{"formula": "Al31 C32 Sn1 V64", "sg": "P-6m2, hexagonal", "xc": "r²SCAN", "ΔEf [eV per atom]": -0.58}
{"formula": "Hf14 Mn1 O32 Zr1", "sg": "P1, triclinic", "xc": "r²SCAN", "ΔEf [eV per atom]": -3.66}
{"formula": "spinel Zn2SnO4", "xc": "r²SCAN", "ΔEf [eV per atom]": -1.62}
{"formula": "Cr1 Li24 Nb7 O32", "sg": "Cm, monoclinic", "xc": "r²SCAN", "ΔEf [eV per atom]": -2.56}
{"formula": "B-site ordered inverse spinel NiFe2O4", "sg": "P4122, tetragonal", "xc": "r2SCAN+U", "ΔEf [eV per atom]": -1.60, "measured": "NiFe2O4 (cubic, Fd-3m): formation enthalpy = -1077 kJ/mol"}
{"formula": "Ag1 Al72 La23", "sg": "P-6m2, hexagonal", "xc": "GGA-PBEsol", "ΔEf [eV per atom]": -0.40}
{"formula": "Ca3Pt4ZnAl6", "sg": "Immm", "xc": "r²SCAN", "ΔEf [eV per atom]": -0.91}
{"formula": "N1 Sc2 Zn1", "sg": "Cmcm, orthorhombic", "xc": "GGA-PBEsol", "ΔEf [eV per atom]": -1.21}
{"formula": "O16 P2 S1 Sb4 Si1", "sg": "Cm, monoclinic", "case": "no spin", "xc": "vdW-DF-cx", "ΔEf [eV per atom]": -1.82}
{"formula": "FeIrBr6", "sg": "P-31c", "xc": "r2SCAN+rVV10", "ΔEf [eV per atom]": -0.54}
{"formula": "As2 Co1 U1", "sg": "P4/nmm, tetragonal", "xc": "r²SCAN", "ΔEf [eV per atom]": -0.71}
{"formula": "Bi1 Ga2 La5", "sg": "I4/mcm, tetragonal", "xc": "r2SCAN+rVV10", "ΔEf [eV per atom]": -0.71}
{"formula": "Li2BaS2", "sg": "P-3m1", "xc": "r²SCAN", "ΔEf [eV per atom]": -1.82}
{"formula": "Ag1 O8 Ta3", "sg": "Ibam, orthorhombic", "xc": "r²SCAN", "ΔEf [eV per atom]": -2.74}
{"formula": "C4 In1 Ti3", "sg": "Pm-3m, cubic", "xc": "r²SCAN", "ΔEf [eV per atom]": -0.16}
{"formula": "Ba1 O3 W1", "sg": "Pm-3m, cubic", "xc": "r2SCAN+rVV10", "ΔEf [eV per atom]": -2.65}